Simulation summary

TeBr4 in C2/c by r2SCAN+rVV10 shifted to the HSE06 gap → energy at which direct absorption first reaches 1 per micrometre 2.99 eV, computed onset energy in excess of the band gap Eg 0.08 eV, energy at which direct absorption first reaches 10 per micrometre 3.06 eV, direct-transition absorption coefficient α(589 nm) 0.00 per μm, maximum theoretical PV efficiency for a 0.5-micrometer-thick absorber (direct absorption only) 4.6 %
PbCdSe2O6 in R-3 by r2SCAN shifted to the HSE06 gap → energy at which direct absorption first reaches 1 per micrometre 4.37 eV, computed onset energy in excess of the band gap Eg 0.05 eV, energy at which direct absorption first reaches 10 per micrometre 4.74 eV, direct-transition absorption coefficient α(589 nm) 0.00 per μm, maximum theoretical PV efficiency for a 0.5-micrometer-thick absorber (direct absorption only) 0.0 %
PdZrF6 in R-3 by r2SCAN shifted to the HSE06 gap → energy at which direct absorption first reaches 1 per micrometre 4.40 eV, computed onset energy in excess of the band gap Eg 0.04 eV, energy at which direct absorption first reaches 10 per micrometre 4.49 eV, direct-transition absorption coefficient α(589 nm) 0.00 per μm, maximum theoretical PV efficiency for a 0.5-micrometer-thick absorber (direct absorption only) 0.0 %
AuYb4LiO8 in Cmmm by r2SCAN shifted to the HSE06 gap → energy at which direct absorption first reaches 1 per micrometre 3.88 eV, computed onset energy in excess of the band gap Eg 0.04 eV, energy at which direct absorption first reaches 10 per micrometre 3.96 eV, direct-transition absorption coefficient α(589 nm) 0.00 per μm, maximum theoretical PV efficiency for a 0.5-micrometer-thick absorber (direct absorption only) 0.1 %